{"compound": "Nb₃Ti₂Mo₄", "space_group": "P3̄m1", "method": "GGA-PBEsol", "lowest zone-center optical phonon frequency (negative if imaginary) [1/cm]": 115.7, "basal-plane ρe-ph at 300 K [μΩ·cm]": 25.72, "phonon-induced electrical resistivity in the c direction at 300 K [μΩ·cm]": 27.42, "dimensionless electron–phonon coupling λel-ph": 0.646, "mean free path of electrons at 300 K [nm]": 3.464}
{"compound": "Sr2Ru4Si2AsP", "space_group": "Amm2", "system": "-3% uniaxial strain along [010]", "method": "r²SCAN", "lowest zone-center optical phonon frequency (negative if imaginary) [1/cm]": 112.1}
{"compound": "LaRhPb₃", "space_group": "I4mm", "method": "PET-OMAD-S (machine-learned potential)", "lowest zone-center optical phonon frequency (negative if imaginary) [1/cm]": 40.21}
{"compound": "ordered Na₂PtSTe₀.₅Se₀.₅", "space_group": "Cm", "method": "GGA-PBEsol", "lowest zone-center optical phonon frequency (negative if imaginary) [1/cm]": 30.52}